Computed values

KSb(SO4)2 [P21/c]
functional: DFT (r2SCAN)
average volume per atom: 14.3 Å³ per atom

Ba2YAlTe5 [Cmc21]
functional: r²SCAN+rVV10 shifted to the HSE06 gap
index of refraction for a-polarized light (589 nm): 3.00
index of refraction along b at a wavelength of 589 nm: 2.84
real part of the refractive index for E ∥ c at 589 nm: 2.95